DFT results

Q: What does r2SCAN meta-GGA give for CaAs2P in P-1?
A: The net spin moment is 0.00 Bohr magnetons per atom.

Task: estimate the HSE06 with spin–orbit coupling result for In0.6875Ga0.3125P/InP on InP(001).
Answer: conduction band lineup (InP measured from In<sub>0.6875</sub>Ga<sub>0.3125</sub>P) -0.0749 eV, valence band lineup (In<sub>0.6875</sub>Ga<sub>0.3125</sub>P measured from InP) 0.130 eV, computed E<sub>g</sub>(In<sub>0.6875</sub>Ga<sub>0.3125</sub>P) 1.33 eV and computed E<sub>g</sub>(InP) 1.38 eV

Q: What does r²SCAN+rVV10 give for the Pt(111)/BiGaO<sub>3</sub>(010) interface?
A: The minimum atom–atom distance between film and substrate is 2.68 angstrom and the dipole potential step across the interface is 1.61 eV.

Task: estimate the r²SCAN+rVV10 result for the CaBr<sub>2</sub>(010)/MgAl<sub>2</sub>C<sub>2</sub>(10-11) interface.
Answer: interface separation energy 0.258 J/m^2, minimum atom–atom distance between film and substrate 2.59 angstrom and dipole potential step across the interface 0.765 eV

Q: What does r²SCAN+rVV10 give for the Au(110)/cubic La<sub>2</sub>O<sub>3</sub>(110) interface?
A: The minimum atom–atom distance between film and substrate is 2.20 angstrom and the dipole potential step across the interface is 2.71 eV.

Task: estimate the r²SCAN+rVV10 with HSE06 band edges result for the tetragonal MoO<sub>2</sub>(100)/SrO(100) interface, lattice match 2 (remark: this method failed a lab check: a barrier's change between two metals on one substrate).
Answer: Φ<sub>Bn</sub> 3.96 eV and Φ<sub>Bp</sub> 0.818 eV

Task: estimate the r²SCAN+rVV10 result for Fm-3m NiSi2(110) on Fm-3m PbSe(110) (remark: this method failed a lab check: work of separation).
Answer: interface separation energy 0.801 J/m^2

Q: What does r²SCAN+rVV10 give for the InGaAs<sub>2</sub>(001) [zincblende (100)]/SrSnO<sub>3</sub>(010) interface?
A: The interface separation energy is 1.49 J/m^2, the minimum atom–atom distance between film and substrate is 1.85 angstrom and the dipole potential step across the interface is -0.376 eV.

Q: What does r²SCAN+rVV10 give for the InP(110)/ferroelectric orthorhombic HfO<sub>2</sub>(110) interface?
A: The interface separation energy is 0.879 J/m^2, the minimum atom–atom distance between film and substrate is 2.19 angstrom and the dipole potential step across the interface is 1.12 eV.

Q: What does r²SCAN+rVV10 give for the CaGeN<sub>2</sub>(100)/trigonal SiO<sub>2</sub>(10-10) interface?
A: The minimum atom–atom distance between film and substrate is 1.68 angstrom.

Q: What does r²SCAN+rVV10 give for R-3m KNdS2(10-14) on P42/mnm SnO2(101), fit 2?
A: The interface separation energy is 0.965 J/m^2, the minimum atom–atom distance between film and substrate is 2.36 angstrom and the dipole potential step across the interface is -1.77 eV.

Q: What does r²SCAN+rVV10 give for the SiGe(110)/MgTe<sub>2</sub>(110) interface?
A: The interface separation energy is 1.16 J/m^2, the minimum atom–atom distance between film and substrate is 2.61 angstrom and the dipole potential step across the interface is 0.843 eV.

Task: estimate the r²SCAN+rVV10 result for the TiN(100)/Cs<sub>2</sub>S<sub>3</sub>(110) interface.
Answer: minimum atom–atom distance between film and substrate 2.63 angstrom and dipole potential step across the interface 0.929 eV

Task: estimate the r²SCAN with HSE06 band edges result for Fe<sub>3</sub>Ta deposited on ZrO<sub>2</sub> (remark: a learned potential made the glass; doubtful).
Answer: Φ<sub>Bp</sub> 3.89 eV

Task: estimate the r²SCAN with HSE06 band edges result for LaSb on amorphous SiO2 (remark: a learned potential made the glass; doubtful).
Answer: Φ<sub>Bp</sub> 6.12 eV

Task: estimate the r²SCAN+rVV10 with HSE06 band edges result for the Au(111)/SiSe<sub>2</sub>(110) interface, lattice match 4 (remark: this method failed a lab check: a barrier's change between two metals on one substrate).
Answer: Φ<sub>Bn</sub> 0.808 eV and Φ<sub>Bp</sub> 1.85 eV